| formula | space group | case | functional | remark | result |
|---|---|---|---|---|---|
| CGe<sub>9</sub> | R3m | +0.8% uniaxial strain along [0001] | PET-OMAD-S (machine-learned potential) | without LO-TO splitting | highest zone-center phonon 602 cm-1 |
| indium niobate | P2/c | - | G0W0+BSE | - | binding energy of the lowest direct exciton 0.774 eV; energy of the lowest bright exciton 4.837 eV; refractive index at 589 nm with excitons 2.184 |